Calculated properties

[r2SCAN] NaGdTaNbO7 (010) surface (Imma): γ_surf = 1.3 J/m^2
[r2SCAN] NdMgSb2 (Pbcm): spin polarization of the current (negative for minority spin) = 0.00 %, minimum plasma frequency over all directions = 0.90 eV, largest r2SCAN plasma frequency ωp over all directions = 5.31 eV, resistivity–MFP product = 45.7 10⁻¹⁶ Ω m², ρ0λ along the optimal transport axis = 19.7 10⁻¹⁶ Ω m², resistivity scaling figure of merit ρ0 × λ (worst axis) = 291.2 10⁻¹⁶ Ω m²